Computed values

trigonal Cd5ZnO6 (P31m) | DFT-r2SCAN | formation energy from the elements: -1.25 eV per atom